Calculated properties

Mg3Cu8In [Cm, no. 8], neutral Cu_Mg center (next to 12 Cu, 1 In and 3 Mg), 36-atom cell, from the pure elements
functional: HSE06
remark: doubtful: it includes the strain energy of another functional's geometry
defect formation enthalpy ΔHf: 0.7 eV

Ga4Al4As7Sb [Cm], neutral Al vacancy (site 1 of 4), 32-atom cell, from the pure elements
functional: GAM
remark: doubtful
defect formation enthalpy ΔHf: 2.1 eV

ordered Sc0.4Ga0.2Al0.4N [R3m, no. 160], neutral v_Al center (site 1 of 2), 40-atom cell, from the pure elements
functional: PET-OMat-S (machine-learned potential)
defect formation enthalpy ΔHf: 7.3 eV

ordered GaTe0.375Se0.375S0.25 [Cm, no. 8], neutral v_S center (site 1 of 2), 32-atom cell, from the pure elements
functional: rVV10
defect formation enthalpy ΔHf: 2.9 eV

ordered ScHf0.75Zr0.25N2 [R-3m, no. 166], neutral v_Hf center, 32-atom cell, from the pure elements
functional: HSE06
remark: doubtful: it includes the strain energy of another functional's geometry
defect formation enthalpy ΔHf: 3.9 eV

Ni2AuAgSn4 [C2/m, no. 12], neutral Au_Ni center, 32-atom cell, from the pure elements
functional: PBEsol
defect formation enthalpy ΔHf: 0.4 eV

Sr4Au3Bi [I4/mmm, no. 139], neutral v_Au center (8-fold site), 32-atom cell, from the pure elements
functional: WC
remark: doubtful: it includes the strain energy of another functional's geometry
defect formation enthalpy ΔHf: 1.2 eV

Mg2ZrPt9 [P4/mmm, no. 123], neutral Mg_Pt center (site 1 of 4), 24-atom cell, from the pure elements
functional: OFR2
remark: doubtful: it includes the strain energy of another functional's geometry
defect formation enthalpy ΔHf: 0.4 eV

ordered InSe0.5S0.5 [Imm2, no. 44], neutral H_i center, 32-atom cell, from the pure elements
functional: MS0
remark: doubtful: it includes the strain energy of another functional's geometry
defect formation enthalpy ΔHf: 1.5 eV

Ta3Mo5 [Im-3m, no. 229], neutral H_i center, 32-atom cell, Ta-rich
functional: HSE06
remark: doubtful: it includes the strain energy of another functional's geometry
defect formation enthalpy ΔHf: -0.1 eV

ordered Hf0.25Ti0.75O2 [Cm, no. 8], neutral v_O center (site 3 of 8), 36-atom cell, from the pure elements
functional: MACE-MPA-0 (machine-learned potential)
defect formation enthalpy ΔHf: 4.9 eV

NbRu5NiAl5 [I-4m2, no. 119], neutral v_Al center (site 3 of 3), 24-atom cell, from the pure elements
functional: r²SCAN+rVV10
defect formation enthalpy ΔHf: 4.4 eV

Zr4NbCN4 [R-3m, no. 166], neutral Nb_Zr center (next to 6 N), 30-atom cell, from the pure elements
functional: r2SCAN
defect formation enthalpy ΔHf: 1.3 eV

Mn2PtNi5 [Pbam, no. 55], neutral v_Mn center, 32-atom cell, from the pure elements
functional: r2SCAN
defect formation enthalpy ΔHf: 2.9 eV

BaFe2F8 [C2, no. 5], neutral v_F center (site 2 of 4), 33-atom cell, from the pure elements
functional: PBEsol
defect formation enthalpy ΔHf: 3.2 eV

La2CrIr3P4 [P-4m2, no. 115], neutral v_La center, 30-atom cell, from the pure elements
functional: mBEEF
remark: not the ground state; doubtful: it includes the strain energy of another functional's geometry
defect formation enthalpy ΔHf: 5.1 eV

ordered PbS0.625Se0.375 [P-1, no. 2], neutral v_S center (site 1 of 3), 32-atom cell, from the pure elements
functional: PBEsol
remark: doubtful
defect formation enthalpy ΔHf: 2.1 eV

PbCd5Se6 [R3, no. 146], neutral Se_i center, 24-atom cell, from the pure elements
functional: optB86b-vdW
remark: doubtful: it includes the strain energy of another functional's geometry
defect formation enthalpy ΔHf: 0.9 eV

Ag3AsO4 (silver(I) arsenate) [P-1, no. 2], neutral v_Ag center (site 1 of 4), 32-atom cell, from the pure elements
functional: LDA
remark: doubtful: it includes the strain energy of another functional's geometry
defect formation enthalpy ΔHf: 0.6 eV

MgHgZn4S6 [P3m1, no. 156], neutral Hg_Zn center (site 1 of 4), 36-atom cell, from the pure elements
functional: AM05
remark: doubtful: it includes the strain energy of another functional's geometry
defect formation enthalpy ΔHf: 1.0 eV

Ti4CuSi4 [C2/m], neutral Si vacancy (9-fold site), 27-atom cell, from the pure elements
functional: PET-OMat-S (machine-learned potential)
defect formation enthalpy ΔHf: 2.6 eV

TbCuSi [P63/mmc, no. 194], neutral v_Tb center, 24-atom cell, from the pure elements
functional: PET-OMat-S (machine-learned potential)
defect formation enthalpy ΔHf: 4.1 eV

Al2BiSbO8 [Cmmm, no. 65], neutral Sb_Al center, 24-atom cell, from the pure elements
functional: PBEsol
defect formation enthalpy ΔHf: 4.8 eV

Bi2OS2 [Cmc21, no. 36], neutral v_Bi center (4-fold site), 30-atom cell, from the pure elements
functional: r2SCAN
defect formation enthalpy ΔHf: 3.7 eV

HfRuFeGa [F-43m, no. 216], neutral Hf_Ru center, 32-atom cell, from the pure elements
functional: PBEsol
defect formation enthalpy ΔHf: 1.5 eV

Zr2InAl [P4/mmm], neutral Zr vacancy, 32-atom cell, from the pure elements
functional: HSE06
remark: doubtful: it includes the strain energy of another functional's geometry
defect formation enthalpy ΔHf: 1.9 eV

YScTl2Te4 [P2/m, no. 10], neutral v_Te center (next to 1 Sc, 3 Tl and 2 Y), 32-atom cell, from the pure elements
functional: PBEsol
defect formation enthalpy ΔHf: 3.1 eV

CoNiInSb [Pmma, no. 51], neutral In_Sb center, 32-atom cell, from the pure elements
functional: r2SCAN
remark: doubtful: it includes the strain energy of another functional's geometry
defect formation enthalpy ΔHf: 0.5 eV

Au3SnSb2 [I4/mmm, no. 139], neutral Sb_Au center (next to 5 Sb and 1 Sn), 30-atom cell, from the pure elements
functional: PBEsol
defect formation enthalpy ΔHf: 0.3 eV

GaAl2BAs4 [Pmm2, no. 25], neutral v_B center, 64-atom cell, from the pure elements
functional: MACE-MPA-0 (machine-learned potential)
defect formation enthalpy ΔHf: 0.4 eV

MgPtAs [F-43m, no. 216], neutral As_Pt center, 48-atom cell, from the pure elements
functional: PBEsol
remark: doubtful
defect formation enthalpy ΔHf: 0.9 eV

β-indium monoselenide, neutral Li_i center, 32-atom cell, Se-rich
functional: r²SCAN+D3(BJ)
remark: doubtful
defect formation enthalpy ΔHf: -0.7 eV